Cu3Au(111) on SnO2-ended BaSnO3(001) (cubic perovskite structure) | r2SCAN+rVV10 | spacing: 2.07 Å
B$_{0.9}$Mg$_{0.1}$O$_{1.45}$ on top of GaN | r2SCAN (remark: a learned potential made the glass) | insulator density: 1.690 g/cm³ | insulator's optical permittivity: 2.022
TaO$_{1.82}$N$_{0.45}$ on top of monolayer WS$_2$ | r2SCAN (remark: a learned potential made the glass; this method failed its lab check) | insulator density: 7.367 g/cm³ | insulator's optical permittivity: 4.704
a-SiO$_2$/largely crystalline HfO$_2$ with a mixed PbO_x–VO_x layer (75% Pb, 25% V) | r2SCAN (remark: a learned potential made the glass) | threshold shift: -0.784 V | added thickness: 3.214 Å | energy per cation from its crystalline oxide: -0.501 eV